First-principles data

r²SCAN+rVV10 on rescaled rev-vdW-DF2 geometries gives the Si-terminated tetragonal MoSi$_{2}$(112) surface with one Si atom at 4.4 Å depth replaced by F (remark: the same calculation in rev-vdW-DF2 missed its lab check on pure metals) a substitution energy of F for Si (F referenced to gas-phase HF minus ½ H$_{2}$, Si to solid Si) of 3.47 eV.